Calculated properties

r2SCAN gives V2FeIr9 (space group P4/mmm) (remark: not the ground state) a formation enthalpy of -0.39 eV atom⁻¹.
r2SCAN+rVV10 gives AgCuNiSn (space group Pmmm) a formation enthalpy of 0.05 eV atom⁻¹.
r2SCAN predicts that RhCoAl2 (space group Pm-3m) (remark: doubtful: it includes the strain energy of another functional's geometry) has a formation enthalpy of -0.86 eV atom⁻¹.
r2SCAN+rVV10 gives NbSn3S2Se6 (space group P3m1) a formation enthalpy of -0.58 eV atom⁻¹.
PBEsol predicts that Mn2Pd3Al (space group P4mm) has a formation enthalpy of -0.26 eV atom⁻¹.
PBEsol predicts that AlB2-type hafnium diboride has a formation enthalpy of -1.10 eV atom⁻¹. When it is measured, the formation enthalpy is -336.6 kJ/mol (hexagonal, 298 K).
GAM predicts that MgBe2Zn2S5 (space group R3m) has a formation enthalpy of -0.62 eV atom⁻¹.
PBEsol predicts that Co3Zn2Pb (space group P-3m1) has a formation enthalpy of 0.18 eV atom⁻¹.